Calculated properties

Compound & Space group & System & experimental value & Functional & Remark & Mean electron mass [electron masses] \\
\hline
Mg3Zn5O8 & Cm & - & - & DFT-LDA & - & 0.22 \\
monoclinic InGaO$_{3}$ & Cm, No. 8 & +1% uniaxial strain along [010] & - & GGA-PBE & - & 0.18 \\
orthorhombic Zn$_{3}$SSe$_{2}$ & Cmc2$_{1}$, No. 36 & -4.5% biaxial strain in the (100) plane, other dimensions held & - & GLLB-SC & - & 0.16 \\
phenacite-type germanium nitride & - & - & - & GGA-PBEsol & - & 0.24 \\
ScAl3O6 & Cm & +3.6% biaxial strain in the (100) plane & - & mBJ & doubtful & 2.22 \\
orthorhombic PbIn$_{2}$O$_{4}$ & Ama2, No. 40 & - & - & GGA-PBEsol & doubtful & 0.95 \\
monoclinic HfZr$_{2}$TiO$_{8}$ & P2, No. 3 & at 3 GPa & - & GGA-PBE & - & 0.80 \\
Ga3BP4 & R3m & - & - & GGA-PBEsol & - & 0.25 \\
cubic MgCaAl$_{4}$O$_{8}$ & F$\bar{4}$3m, No. 216 & - & - & GGA-PBEsol & - & 0.36 \\
cubic Sr$_{2}$YSbO$_{6}$ & Fm$\bar{3}$m, No. 225 & - & - & WC & - & 0.36 \\
orthorhombic Al$_{3}$As$_{2}$P & Cmc2$_{1}$, No. 36 & - & - & SCAN & doubtful & 0.31 \\
tetragonal W$_{3}$MoO$_{12}$ & I4mm, No. 107 & -0.8% uniaxial strain along [110] & - & GGA-PBEsol & doubtful & 0.23 \\
orthorhombic antimony telluride & Pnma, No. 62 & +2.4% uniaxial strain along [001] & - & PBE+D3(BJ) & - & 0.21 \\
monoclinic SnPtS$_{4}$ & P2/m, No. 10 & - & - & GGA-PBE & - & 0.46 \\
orthorhombic PZT 50/50 & Amm2, No. 38 & +2.25% biaxial strain in the (001) plane, other dimensions held & - & GGA-PBEsol & doubtful & 0.49 \\
NaLaTi2O6 & Amm2 & on the lattice of NaLaHf2O6 & - & r²SCAN & - & 2.17 \\
lonsdaleite (carbon) & - & - & C (diamond, Fd-3m): electron mass 0.386 m_e (single crystal, conductivity, time-resolved cyclotron resonance) & GGA-PBEsol & - & 0.37 \\
monoclinic Cd$_{2}$SeTe & Cm, No. 8 & +1% biaxial strain in the (001) plane & - & GGA-PBEsol & - & 0.05 \\
HfZrSeS$_{3}$O$_{2}$ & - & sheet, +2% biaxial strain in its plane & - & GGA-PBE & - & 0.71 \\
monoclinic Pb$_{3}$HfTi$_{2}$O$_{9}$ & Cm, No. 8 & - & - & r²SCAN & doubtful & 1.02 \\
trigonal YGa$_{2}$Al$_{3}$N$_{6}$ & P3m1, No. 156 & - & - & r²SCAN & - & 0.29 \\
layered lithium cobalt oxide & R$\bar{3}$m, No. 166 & -1.5% biaxial strain in the (11-20) plane & - & BLYP & - & 1.53 \\
orthorhombic Sb$_{2}$WO$_{6}$ & Aea2, No. 41 & +2% biaxial strain in the (010) plane, other dimensions held & - & GGA-PBEsol & doubtful & 2.03 \\
monoclinic InGa$_{5}$N$_{6}$ & Cm, No. 8 & +1% biaxial strain in the (001) plane & - & GGA-PBEsol & - & 0.13 \\